Simulation summary

| compound | case | functional | remark | ΔE$_{elec}$ of reaction [eV] | Gibbs free energy of reaction at 200 °C and 1 bar partial pressure of each gas [eV] | Gibbs free energy of reaction at 300 °C and 1 bar partial pressure of each gas [eV] | Gibbs free energy of reaction at 400 °C and 1 bar partial pressure of each gas [eV] |
|---|---|---|---|---|---|---|---|
| reaction 2 Co(CO)3(NO)(g) + SiHCl3(g) + 3 H2(g) → Co2Si(s) + 6 CO(g) + N2(g) + 3 HCl(g) + 2 H2O(g) | - | rev-vdW-DF2 | this method missed its lab check, putting depositions too far uphill | 1.86 | -2.24 | -3.08 | -3.91 |
| reaction 5 Ti(CH3)Cl3(g) + 18 SiH3N(CH3)2(g) → Ti5Si3(s) + 18 CH3NCH2(g) + 15 SiH3Cl(g) + 11 H2(g) + 5 CH4(g) | - | RPBE//rev-vdW-DF2 | this method missed its lab check, putting depositions too far uphill | 19.22 | 0.34 | -2.97 | -6.29 |
| Mo(C$_{6}$H$_{6}$)$_{2}$(g) + 15 O$_{2}$(g) → Mo(s) + 12 CO$_{2}$(g) + 6 H$_{2}$O(g) | - | RPBE//rev-vdW-DF2 | this method missed its lab check, putting depositions too far uphill | -62.42 | -63.18 | -63.43 | -63.70 |
| the reaction 13/2 [Al(N(CH3)2)3]2(g) + 12 Ti(CH3)Cl3(g) → Ti3Al(s) + 12 Al(N(CH3)2)2(CH3)(g) + 9 TiCl4(g) + 15 CH3NCH2(g) + 15/2 H2(g) | - | optB88-vdW//rev-vdW-DF2 | this method missed its lab check, putting depositions too far uphill | 33.59 | 11.00 | 6.90 | 2.82 |
| reaction Pt(MeCp)(CH3)3(g) + 3/4 HCHO(g) → Pt(s) + cyclo[C(CH2)CHCHCHCH](g) + 3/2 C2H2(g) + 3/4 CO(g) + 17/4 H2(g) | - | r2SCAN+rVV10//rev-vdW-DF2 | this method missed its lab check, putting depositions too far uphill | 5.75 | 1.28 | 0.55 | -0.19 |
| reaction 5 Ni(dmap)2(g) + 13 Al(C2H5)3(g) → Ni5Al3(s) + 10 Al(C2H5)2(dmap)(g) + 19/2 C2H4(g) + 19/2 C2H6(g) | dmap: 1-dimethylamino-2-propoxide | RPBE//rev-vdW-DF2 | this method missed its lab check, putting depositions too far uphill | -23.10 | -28.91 | -30.07 | -31.19 |
| reaction Zr(CH3O)(MeCp)2(CH3)(g) + 25/6 Al(CH3CH(CH2)CH3)3(g) → ZrAl3(s) + 7/6 Al(MeCp)(g) + cyclo[C(CH2)CHCHCHCH](g) + 25/4 CH3CH(CH3)CH3(g) + 25/4 CH3C(CH2)CH3(g) + CO(g) + 35/12 H2(g) | - | r2SCAN+rVV10//rev-vdW-DF2 | this method missed its lab check, putting depositions too far uphill | 6.85 | -3.49 | -5.42 | -7.33 |
| the reaction Al(CH3)3(g) + 1/4 [CuCl]4(g) → Cu(s) + Al(CH3)2Cl(g) + CH3(g) | - | optB88-vdW//rev-vdW-DF2 | this method missed its lab check, putting depositions too far uphill | 0.45 | -0.08 | -0.18 | -0.27 |
| reaction Ni(CH2CHCH2)Cp(g) + 44/5 O2(g) → Ni(s) + 8 CO2(g) + 17/5 H2(g) + 8/5 H2O(g) | - | r2SCAN+rVV10//rev-vdW-DF2 | this method missed its lab check, putting depositions too far uphill | -36.03 | -37.87 | -38.19 | -38.53 |
| TiI4(g) + (4/3) (CH3)2NNH2(g) ⟶ TiN(s) + (4/3) CH3NCH2(g) + (1/6) N2(g) + 4 HI(g) | - | optB88-vdW//rev-vdW-DF2 | this method missed its lab check, putting depositions too far uphill | 1.47 | -1.22 | -1.65 | -2.08 |
| the reaction Ti(N(CH3)2)2Cl2(g) + 6 SiH3Cl(g) → TiSi2(s) + 4 SiH2Cl2(g) + 2 CH3NCH2(g) + 6 H2(g) | - | rev-vdW-DF2 | this method missed its lab check, putting depositions too far uphill | 2.27 | -0.91 | -1.47 | -2.04 |
| reaction Ru(PhEt)(chd)(g) → Ru(s) + PhEt(g) + chd(g) | PhEt: ethylbenzene, chd: 1,3-cyclohexadiene | rev-vdW-DF2 | this method missed its lab check, putting depositions too far uphill | -0.80 | -1.74 | -1.93 | -2.11 |
| the reaction 2 Ni(acac)2(g) + 7 Al(C2H5)3(g) → Ni2Al3(s) + 4 Al(C2H5)2(acac)(g) + 13 C2H4(g) + 13/2 H2(g) | acac: acetylacetonate | r2SCAN+rVV10//rev-vdW-DF2 | this method missed its lab check, putting depositions too far uphill | 0.43 | -9.82 | -11.60 | -13.36 |
| the reaction Cu(dmap)2(g) + [Al(N(CH3)2)3]2(g) + 3 H2(g) → CuAl2(s) + Hdmap(g) + CH3N(CH3)CH2C(CH3)O(g) + 6 HN(CH3)2(g) | Hdmap: 1-dimethylamino-2-propanol, dmap: 1-dimethylamino-2-propoxide | RPBE//rev-vdW-DF2 | this method missed its lab check, putting depositions too far uphill | -0.46 | -3.36 | -4.04 | -4.70 |
| reaction Cu(hfac)(cod)(g) + Al(CH3)3(g) + 10 H2(g) → CuAl(s) + cod(g) + CH3CCH(g) + C2H4(g) + 3 CH4(g) + 2 H2O(g) + 6 HF(g) | cod: 1,5-cyclooctadiene, hfac: hexafluoroacetylacetonate | r2SCAN+rVV10//rev-vdW-DF2 | this method missed its lab check, putting depositions too far uphill | -5.25 | -6.15 | -6.61 | -7.04 |
| reaction Sc(Me-amd)3(g) + SiH4(g) → ScSi(s) + 3 C2H2(g) + 6 HCN(g) + 19/2 H2(g) | Me-amd: N,N'-dimethylacetamidinate | optB88-vdW//rev-vdW-DF2 | this method missed its lab check, putting depositions too far uphill | 20.57 | 7.24 | 4.95 | 2.65 |
| HfF$_{4}$(g) + 3 SiCl$_{4}$(g) + 6 H$_{2}$(g) → HfSi(s) + 2 SiF$_{2}$(g) + 12 HCl(g) | - | rev-vdW-DF2 | this method missed its lab check, putting depositions too far uphill | 11.84 | 8.56 | 7.88 | 7.22 |
| the reaction 7/3 Ru(s) + Ru(hfac)2(CO)2(g) → 9 C(s) + 10/3 RuF3(g) + 3 CO2(g) + 2 HF(g) | hfac: hexafluoroacetylacetonate | RPBE//rev-vdW-DF2 | this method missed its lab check, putting depositions too far uphill | 3.42 | -3.29 | -4.58 | -5.86 |
| the reaction ZrCl4(g) + 8 SiH3Cl(g) → ZrSi2(s) + 6 SiCl2(g) + 12 H2(g) | - | r2SCAN+rVV10//rev-vdW-DF2 | this method missed its lab check, putting depositions too far uphill | 10.23 | 4.40 | 3.33 | 2.24 |
| the reaction WOF4(g) + CH3OH(g) → W(s) + CO2(g) + 4 HF(g) | - | rev-vdW-DF2 | this method missed its lab check, putting depositions too far uphill | 2.89 | 0.92 | 0.54 | 0.16 |
| reaction Ti(C6H6)2(g) + 3/2 SiH3Cl(g) → TiSi(s) + 2 C6H6(g) + 1/2 SiHCl3(g) + 2 H2(g) | - | rev-vdW-DF2 | this method missed its lab check, putting depositions too far uphill | -1.72 | -2.80 | -3.01 | -3.23 |
| reaction Ir(hfac)(CO)2(g) + BH3(g) → Ir(s) + BH2OC(CF3)(CHC(CF3)(O))(g) + 2 CO(g) + 1/2 H2(g) | hfac: hexafluoroacetylacetonate | r2SCAN+rVV10//rev-vdW-DF2 | this method missed its lab check, putting depositions too far uphill | -0.40 | -1.44 | -1.65 | -1.85 |
| reaction Rh(C2H4)2Cp(g) + 5 NH3(g) → Rh(s) + 2 C2H4(g) + 5 HCN(g) + 15/2 H2(g) | - | optB88-vdW//rev-vdW-DF2 | this method missed its lab check, putting depositions too far uphill | 9.76 | 2.32 | 1.15 | -0.03 |
| the reaction Co(Me-amd)2(g) + 7/4 SiH(CH3)3(g) → Co(s) + 7/4 Si(CH3)3(N(C(CH3)(NCH3))(CH3))(g) + 1/4 N2(g) + CH4(g) | Me-amd: N,N'-dimethylacetamidinate | RPBE//rev-vdW-DF2 | this method missed its lab check, putting depositions too far uphill | -2.35 | -2.23 | -2.23 | -2.23 |
| reaction Mo(C6H6)2(g) + 13/2 N2H4(g) → MoN(s) + 12 HCN(g) + 13 H2(g) | - | RPBE//rev-vdW-DF2 | this method missed its lab check, putting depositions too far uphill | 9.86 | -5.68 | -8.16 | -10.69 |
| reaction Mo(C6H6)2(g) + 4 SiH3Cl(g) → MoSi2(s) + C6H6(g) + 2 SiCl2(g) + 3 C2H2(g) + 6 H2(g) | - | rev-vdW-DF2 | this method missed its lab check, putting depositions too far uphill | 6.49 | 1.31 | 0.35 | -0.63 |
| reaction Ru(acac)3(g) + Al(CH3)3(g) → RuAl(s) + Hacac(g) + 2 CH3CCC(CH3)O(g) + 3/2 HCHO(g) + 3/2 CH4(g) + 1/2 H2O(g) | Hacac: acetylacetone (enol), acac: acetylacetonate | RPBE//rev-vdW-DF2 | this method missed its lab check, putting depositions too far uphill | 2.10 | -1.71 | -2.44 | -3.16 |
| reaction 2 Mo((CH3)3CN)2(N(CH3)2)2(g) + 29/2 (CH3)2NNH2(g) → Mo2N(s) + 36 CH2NH(g) + 17 CH4(g) | - | rev-vdW-DF2 | this method missed its lab check, putting depositions too far uphill | 16.10 | -15.53 | -21.32 | -27.03 |
| reaction 1/7 Mo5Si3(s) + SiH4(g) → 5/7 MoSi2(s) + 2 H2(g) | - | RPBE//rev-vdW-DF2 | not checked against measurements | -0.56 | -1.04 | -1.13 | -1.23 |
| reaction 6 [AlH(CH3)2]2(g) + 1/2 [ScCl3]2(g) → Al3Sc(s) + 6 Al(CH3)3(g) + 3 Al(CH3)2Cl(g) + 6 H2(g) | - | RPBE//rev-vdW-DF2 | this method missed its lab check, putting depositions too far uphill | 3.17 | -2.97 | -4.15 | -5.32 |
| reaction 54/5 CuAl(s) + Al(CH3CH(CH2)CH3)3(g) → 6/5 Cu9Al4(s) + 7/4 Al4C3(s) + 27/4 CH4(g) | - | RPBE//rev-vdW-DF2 | this method missed its lab check, putting depositions too far uphill | -2.60 | -6.53 | -7.22 | -7.91 |